Compound	Space group	System	Theory	Formation energy from the elements [eV/atom]	experiment
LiRh2AsO6	C2/m	-	r2SCAN	-1.27	-
MnSe	Pm-3m	-	PBE	0.01	MnSe (Fm-3m): formation enthalpy = -154.81 kJ/mol, or -0.80224 eV/atom
Fe3O4F	P-1	-	r²SCAN+U	-1.79	-
KPt4Ge	Cmcm	-	r2SCAN	-0.34	-
MnBr2	Cm	-	r²SCAN+rVV10	-1.17	MnBr2 (P-3m1): formation enthalpy = -92.6 kcal/mol
InVO3	R3c	-	r²SCAN+U	-2.18	-
CsHg2Cl3	P4/mmm	-	HSE06	-1.06	-
La4AsP3	R-3m	-	r²SCANh	-1.89	-
LiOH·H2O	C2/m	-	r²SCAN+rVV10	-1.39	formation enthalpy = -790.5 kJ/mol for LiOH(H2O) (298 K)
Sc3Be3Ge2Si	P-6m2	-	r2SCAN	-0.65	-
ScO(OH)	Pmn2_1	-	PBE0	-2.73	ScO(OH) (orthorhombic): formation enthalpy = -1093.3 kJ/mol (298 K)
Na3BiO4	P2/c	-	PBE	-1.36	formation enthalpy = -288 kcal/mol (298 K)
Hg3CdSb4	P-1	no spin	r2SCAN	0.00	-
Na3Hg	Fm-3m	-	r2SCAN	-0.14	Na3Hg (phase not stated): formation enthalpy = -46.9 kJ/mol
KLi2AlF6	R-3	-	r2SCAN	-3.46	-
Na2(OH)I	Pnma	-	PBE	-1.30	-
CoMnVN3	Cm	-	r2SCAN	-0.57	-
RbBaLuF6	P-6	-	r2SCAN	-3.99	-
K2MgCl2F2	I4/mmm	-	r2SCAN	-2.84	-
AgI	P3m1	-	HSEsol	-0.33	AgI (phase not stated): formation enthalpy = -61.84 kJ/mol (298 K)
AgInSe2	Pna2_1	-	r²SCAN+rVV10	-0.50	AgInSe2 (I-42d): formation enthalpy = -241.8 kJ/mol, or -0.6265 eV/atom
Cs2Al2S3Br2	R32	-	PBE	-1.37	-
Lu2TeO6	P212121	-	r2SCAN	-2.75	-
Li3GdBr6	C2/m	-	PBE	-1.68	-
CrVO(PO4)	C2/c	-	PBE	-2.06	-
Li2V3O7	P1	-	r2SCAN	-2.53	-
RhBi2	P21/c	-	PBE	-0.18	-
NaScF4	I4_1/a	-	r2SCAN	-3.82	-
Hf2ZrB6	P6_3/mmc	-	r2SCAN	-1.07	-
ThN2	Immm	-	r2SCAN	-1.19	-
CuBr	P6_3/mmc	-	r²SCAN+D4	-0.26	CuBr (F-43m): formation enthalpy = -104.6 kJ/mol (298 K)
LaCu3Mn4O12	P-1	-	r2SCAN	-1.87	-